Simulation summary

LAK on r2SCAN geometries predicts that an O atom (bonded to 2 Ga and 1 Zn at 1.89 to 1.90 Å) in a-GaZnO (Ga:Zn = 2:1) (undefected host, quenched structure no. 8) (remark: such values missed their lab check; a learned potential made the glass) has a ¹⁷O QCC (C_Q) of 5.38 MHz.

r2SCAN with semicore states gives an O atom (bonded to 2 In and 1 Ga at 1.84 to 2.11 Å) in In-Ga-Zn oxide (amorphous, 3:2:1 metal atomic ratio) (undefected host, quenched structure no. 6) (remark: such values missed their lab check; a learned potential made the glass) a ¹⁷O QCC (C_Q) of 5.97 MHz.

HSE06 on r2SCAN geometries gives an O atom (bonded to 3 Ga; 2.01 Å from the defect) at interstitial H (charge +1; as a hydroxyl; nearest metals Ga at 2.3 Å, Ga at 2.6 Å, In at 2.7 Å, Zn at 3.0 Å and Ga at 3.2 Å) in In-Ga-Zn oxide (amorphous, 1:4:1 metal atomic ratio) (remark: such values missed their lab check; a learned potential made the glass) a ¹⁷O QCC (C_Q) of 4.89 MHz.

HSE06 on r2SCAN geometries predicts that an O atom (bonded to 2 In and 1 Ga; 3.95 Å from the defect) at an O vacancy holding one H (charge -1; as H on metal; the missing O was bonded to 2 In and 2 Ga; nearest metals Ga at 1.9 Å, In at 2.1 Å, In at 2.2 Å, Ga at 2.3 Å and Ga at 3.6 Å) in a-InGaO (In:Ga = 1:1) (remark: such values missed their lab check; a learned potential made the glass; metals trap two of the electrons, and in HSE06 such forms are almost never as stable as charge +1) has a ¹⁷O QCC (C_Q) of 3.57 MHz.

HSE06 on r2SCAN geometries predicts that an O atom (bonded to 1 Ga and 3 Zn; 3.73 Å from the defect) at interstitial H (charge -1; as a hydroxyl; nearest metals Ga at 2.5 Å, Ga at 2.6 Å, Zn at 2.6 Å, Zn at 2.9 Å and Zn at 3.4 Å) in a-GaZnO (Ga:Zn = 1:1) (remark: such values missed their lab check; a learned potential made the glass; metals trap two of the electrons; includes a lasting rearrangement of the glass) has a ¹⁷O QCC (C_Q) of -2.22 MHz.

DFT (r2SCAN) gives an O atom (bonded to 1 In and 3 Zn; 3.18 Å from the defect) at interstitial H (charge -1; as a hydroxyl; nearest metals Zn at 2.3 Å, Zn at 2.3 Å, Zn at 2.6 Å, Zn at 2.7 Å and In at 2.8 Å) in In-Ga-Zn oxide (amorphous, 1:3:6 metal atomic ratio) (remark: such values missed their lab check; a learned potential made the glass; metals trap two of the electrons, and in HSE06 such forms are almost never as stable as charge +1) a ¹⁷O QCC (C_Q) of 2.21 MHz and an EFG asymmetry parameter η of 0.73.

LAK on r2SCAN geometries predicts that an O atom (bonded to 1 In and 2 Ga; 3.99 Å from the defect) at interstitial H (charge -1; as a hydroxyl; nearest metals Ga at 2.6 Å, Ga at 2.7 Å, Ga at 2.8 Å, Ga at 2.9 Å and Ga at 3.0 Å) in a-InGaO (In:Ga = 1:5) (remark: such values missed their lab check; a learned potential made the glass; metals trap two of the electrons, and in HSE06 such forms are almost never as stable as charge +1; includes a lasting rearrangement of the glass) has a ¹⁷O QCC (C_Q) of 4.75 MHz.

r2SCAN with semicore states predicts that an O atom (bonded to 1 In and 2 Ga at 1.90 to 2.09 Å) in a-InGaO (In:Ga = 1:2) (undefected host, quenched structure no. 4) (remark: such values missed their lab check; a learned potential made the glass) has a ¹⁷O QCC (C_Q) of 5.19 MHz.

HSE06 on r2SCAN geometries gives an O atom (bonded to 2 In and 2 Zn; 2.97 Å from the defect) at interstitial H (charge -1; as H on metal; nearest metals Zn at 1.6 Å, Zn at 1.6 Å, In at 2.9 Å, In at 2.9 Å and In at 3.2 Å) in a-InZnO (In:Zn = 1:1) (remark: such values missed their lab check; a learned potential made the glass; usually not the lowest form at this charge; includes a lasting rearrangement of the glass) a ¹⁷O QCC (C_Q) of -4.22 MHz.

DFT (r2SCAN) predicts that an O atom (bonded to 3 In and 1 Ga; 3.01 Å from the defect) at an O vacancy holding one H (charge +1; as H on metal; the missing O was bonded to 4 In; nearest metals In at 2.2 Å, In at 2.3 Å, In at 2.3 Å, In at 2.4 Å and In at 3.6 Å) in a-InGaO (In:Ga = 3:1) (remark: such values missed their lab check; a learned potential made the glass) has a ¹⁷O QCC (C_Q) of -2.93 MHz and an EFG asymmetry parameter η of 0.54.

HSE06 on r2SCAN geometries predicts that an O atom (bonded to 2 In and 2 Zn; 2.86 Å from the defect) at an O vacancy (charge +2; the missing O was bonded to 2 In and 1 Zn; nearest metals Zn at 2.4 Å, Zn at 2.6 Å, In at 2.7 Å, In at 3.0 Å and In at 3.1 Å) in In-Ga-Zn oxide (amorphous, 2:1:3 metal atomic ratio) (remark: such values missed their lab check; a learned potential made the glass) has a ¹⁷O QCC (C_Q) of 3.60 MHz.

DFT (r2SCAN) predicts that an O atom (bonded to 2 In and 1 Zn; 3.48 Å from the defect) at an O vacancy (charge 0; the missing O was bonded to 3 In and 1 Zn; nearest metals In at 1.6 Å, In at 2.1 Å, In at 2.4 Å, Zn at 2.7 Å and In at 3.7 Å) in a-InZnO (In:Zn = 2:1) (remark: such values missed their lab check; a learned potential made the glass; it may ionize in a larger cell) has a ¹⁷O QCC (C_Q) of 4.49 MHz and an EFG asymmetry parameter η of 0.19.

LAK on r2SCAN geometries predicts that an O atom (bonded to 2 In and 1 Zn; 2.97 Å from the defect) at an O vacancy (charge +2; the missing O was bonded to 2 In and 2 Zn; nearest metals Zn at 2.1 Å, In at 2.2 Å, In at 2.3 Å, Zn at 2.4 Å and Zn at 3.2 Å) in In-Ga-Zn oxide (amorphous, 5:1:6 metal atomic ratio) (remark: such values missed their lab check; a learned potential made the glass) has a ¹⁷O QCC (C_Q) of 4.42 MHz.

LAK on r2SCAN geometries predicts that an O atom (bonded to 3 In; 3.10 Å from the defect) at interstitial H (charge +1; as a hydroxyl; nearest metals Ga at 2.6 Å, In at 2.6 Å, In at 2.8 Å, In at 3.0 Å and In at 3.3 Å) in In-Ga-Zn oxide (amorphous, 4:1:1 metal atomic ratio) (remark: such values missed their lab check; a learned potential made the glass; the structure isn't a minimum in HSE06; includes a lasting rearrangement of the glass) has a ¹⁷O QCC (C_Q) of 3.86 MHz.

r2SCAN with semicore states gives an O atom (bonded to 1 In and 3 Zn at 1.98 to 2.07 Å) in amorphous In-Zn oxide (In:Zn = 1:3) (defect-free, quenched sample 5) (remark: such values missed their lab check; a learned potential made the glass) a ¹⁷O QCC (C_Q) of 3.69 MHz.

LAK on r2SCAN geometries predicts that an O atom (bonded to 4 Zn at 1.92 to 2.13 Å) in In-Ga-Zn oxide (amorphous, 1:1:4 metal atomic ratio) (undefected host, quenched structure no. 5) (remark: such values missed their lab check; a learned potential made the glass) has a ¹⁷O QCC (C_Q) of 2.07 MHz.

HSE06 on r2SCAN geometries predicts that an O atom (bonded to 1 In, 1 Ga and 1 Zn; to 2 Ga and 1 Zn without the defect; 2.79 Å from the defect) at interstitial H (charge +1; as a hydroxyl; nearest metals Ga at 2.3 Å, In at 2.5 Å, Zn at 2.5 Å, In at 2.8 Å and In at 3.4 Å) in amorphous InGaZnO4 (remark: such values missed their lab check; a learned potential made the glass; includes a lasting rearrangement of the glass; the sign means little, as η is near 1) has a ¹⁷O QCC (C_Q) of 4.74 MHz.

HSE06 on r2SCAN geometries predicts that an O atom (bonded to 3 Ga; 2.33 Å from the defect) at an O vacancy with one H 2.8 Å away (charge -1; as H on metal; the missing O was bonded to 3 Ga; the metals nearest to the vacant site are Ga at 1.5 Å, Ga at 1.6 Å, Ga at 2.3 Å, Ga at 2.9 Å and Ga at 3.1 Å) in a-GaZnO (Ga:Zn = 5:1) (remark: such values missed their lab check; a learned potential made the glass; metals trap two of the electrons) has a ¹⁷O QCC (C_Q) of 6.33 MHz.

LAK on r2SCAN geometries gives an O atom (bonded to 3 In and 1 Zn; 2.38 Å from the defect) at an O vacancy (charge +2; the missing O was bonded to 2 In, 1 Ga and 1 Zn; nearest metals In at 1.9 Å, Ga at 2.0 Å, In at 2.6 Å, In at 2.9 Å and Zn at 3.2 Å) in amorphous In-Ga-Zn oxide (In:Ga:Zn = 3:1:2) (remark: such values missed their lab check; a learned potential made the glass; includes a lasting rearrangement of the glass) a ¹⁷O QCC (C_Q) of 0.82 MHz.

LAK on r2SCAN geometries predicts that an O atom (bonded to 2 In and 2 Ga at 1.90 to 2.30 Å) in In-Ga-Zn oxide (amorphous, 2:3:1 metal atomic ratio) (undefected host, quenched structure no. 6) (remark: such values missed their lab check; a learned potential made the glass) has a ¹⁷O QCC (C_Q) of 2.82 MHz.

LAK on r2SCAN geometries predicts that an O atom (bonded to 4 In at 2.14 to 2.25 Å) in amorphous In-Ga oxide (In:Ga = 2:1) (defect-free, quenched sample 6) (remark: such values missed their lab check; a learned potential made the glass; the sign means little, as η is near 1) has a ¹⁷O QCC (C_Q) of -1.68 MHz.

DFT (r2SCAN) gives an O atom (bonded to 1 Ga and 2 Zn; 3.14 Å from the defect) at an O vacancy (charge +2; the missing O was bonded to 1 Ga and 3 Zn; nearest metals Zn at 2.0 Å, Zn at 2.4 Å, Zn at 2.6 Å, Ga at 2.6 Å and Zn at 3.0 Å) in a-GaZnO (Ga:Zn = 1:5) (remark: such values missed their lab check; a learned potential made the glass) a ¹⁷O QCC (C_Q) of -2.66 MHz and an EFG asymmetry parameter η of 0.80.

HSE06 on r2SCAN geometries predicts that an O atom (bonded to 3 Ga; 2.98 Å from the defect) at interstitial H (charge -1; as a hydroxyl; nearest metals Ga at 2.4 Å, Ga at 2.6 Å, Ga at 2.8 Å, Ga at 2.8 Å and Ga at 2.9 Å) in amorphous Ga2O3 (remark: such values missed their lab check; a learned potential made the glass; metals trap two of the electrons) has a ¹⁷O QCC (C_Q) of 6.42 MHz.

DFT (r2SCAN) gives an O atom (bonded to 2 In and 2 Zn; 3.85 Å from the defect) at an O vacancy holding two H (charge +2; as one H on metal and a hydroxyl; the missing O was bonded to 2 In and 2 Zn; nearest metals In at 1.9 Å, Zn at 2.1 Å, Zn at 2.2 Å, In at 2.6 Å and Zn at 3.7 Å) in In-Ga-Zn oxide (amorphous, 5:1:3 metal atomic ratio) (remark: such values missed their lab check; a learned potential made the glass) a ¹⁷O QCC (C_Q) of -2.00 MHz and an EFG asymmetry parameter η of 0.45.

LAK on r2SCAN geometries gives an O atom (bonded to 2 In and 1 Zn; 2.66 Å from the defect) at interstitial H (charge -1; as H on metal; nearest metals Ga at 1.6 Å, Ga at 1.9 Å, Zn at 3.1 Å, In at 3.1 Å and Ga at 3.4 Å) in In-Ga-Zn oxide (amorphous, 2:1:2 metal atomic ratio) (remark: such values missed their lab check; a learned potential made the glass; usually not the lowest form at this charge; includes a lasting rearrangement of the glass) a ¹⁷O QCC (C_Q) of 2.40 MHz.

LAK on r2SCAN geometries gives an O atom (bonded to 4 In; 2.64 Å from the defect) at an O vacancy (charge 0; the missing O was bonded to 3 In and 1 Zn; nearest metals In at 2.0 Å, In at 2.1 Å, Zn at 2.5 Å, In at 2.7 Å and Zn at 2.9 Å) in amorphous In-Ga-Zn oxide (In:Ga:Zn = 3:1:1) (remark: such values missed their lab check; a learned potential made the glass; it may ionize in a larger cell; the sign means little, as η is near 1) a ¹⁷O QCC (C_Q) of 2.63 MHz.

LAK on r2SCAN geometries predicts that an O atom (bonded to 1 In and 2 Zn; 3.83 Å from the defect) at interstitial H (charge +1; as a hydroxyl; nearest metals Zn at 2.5 Å, Zn at 2.5 Å, Zn at 2.7 Å, Zn at 2.7 Å and In at 2.8 Å) in a-InZnO (In:Zn = 1:2) (remark: such values missed their lab check; a learned potential made the glass) has a ¹⁷O QCC (C_Q) of 4.05 MHz.

LAK on r2SCAN geometries predicts that an O atom (bonded to 3 In and 1 Zn at 2.18 to 2.24 Å) in a-InZnO (In:Zn = 1:5) (undefected host, quenched structure no. 3) (remark: such values missed their lab check; a learned potential made the glass) has a ¹⁷O QCC (C_Q) of -1.03 MHz.

HSE06 on r2SCAN geometries predicts that an O atom (bonded to 3 In and 1 Ga; 3.82 Å from the defect) at an O vacancy with one H 3.9 Å away (charge -1; as H on metal; the missing O was bonded to 2 Ga and 1 Zn; the metals nearest to the vacant site are Ga at 1.3 Å, Ga at 2.1 Å, In at 2.1 Å, Ga at 3.3 Å and Ga at 3.4 Å) in In-Ga-Zn oxide (amorphous, 1:2:1 metal atomic ratio) (remark: such values missed their lab check; a learned potential made the glass; metals trap two of the electrons, and in HSE06 such forms are almost never as stable as charge +1) has a ¹⁷O QCC (C_Q) of 1.69 MHz.

r2SCAN with semicore states gives an O atom (bonded to 3 In and 1 Zn at 2.04 to 2.20 Å) in a-InZnO (In:Zn = 5:1) (undefected host, quenched structure no. 5) (remark: such values missed their lab check; a learned potential made the glass) a ¹⁷O QCC (C_Q) of 1.73 MHz.

DFT (r2SCAN) gives an O atom (bonded to 1 Ga and 3 Zn; 3.42 Å from the defect) at an O vacancy (charge +2; the missing O was bonded to 4 Zn; nearest metals Zn at 2.4 Å, Zn at 2.5 Å, Zn at 2.7 Å, Zn at 2.8 Å and Zn at 3.2 Å) in amorphous Ga-Zn oxide (Ga:Zn = 1:2) (remark: such values missed their lab check; a learned potential made the glass) a ¹⁷O QCC (C_Q) of 3.18 MHz and an EFG asymmetry parameter η of 0.28.